Calculated properties

Q: What does PBE+rVV10L give for the (0001) facet of hexagonal Hf₃Sb [P6₃/mmc] (10.3 Å film)?
A: The E_vac − E_F is 4.2 eV.